Calculated properties

crystal & space group & case & functional & remark & highest-frequency Γ mode without LO–TO splitting [cm⁻¹] \\
\hline
Mg$_2$O$_3$Zn & P-6m2 & -1% biaxial strain in the (0001) plane & DFT-PBEsol & without LO-TO splitting & 572 \\